crystal & case & method & remark & absolute IR intensity A per cell (E-field perpendicular to the surface) [km/mol] \\
\hline
(2×1) Si(001) with H termination everywhere else & band of the umbrella of CH3 bonded to Ge (one mode per cell) at the reacting site after the step SiH3CH3(g) → SiH3* + CH3* (at neighbouring atoms of two dimers in one row (bare Ge and bare Ge)), A_cell = 2.4 nm² & r2SCAN+rVV10 & not checked against measurements; this method's intensities are noisy on Si and Ge, and weak ones by twofold or more; the product may have lower forms & 2.7 \\